DFT results

Task: estimate the RPBE//rev-vdW-DF2 result for SiClN(CH3)2 adsorbed on Co/Si-terminated CoSi(100) (remark: the same calculation in rev-vdW-DF2 missed its lab check).
Answer: formation energy against CH4(g), NH3(g), SiH4(g), HCl(g) and H2(g) 0.91 eV

Q: What does optB88-vdW//rev-vdW-DF2 give for SiC adsorbed on an aluminum-terminated γ-TiAl(110) slab (remark: the same calculation in rev-vdW-DF2 missed its lab check)?
A: The formation energy referenced to gas-phase CH4, SiH4 and H2 is 0.54 eV.